[sX-LDA] ZrSn₃S₈ (R-3m): computed band gap = 0.96 eV
[DFT-LDA] SrHSCl (P6₃mc): computed band gap = 3.62 eV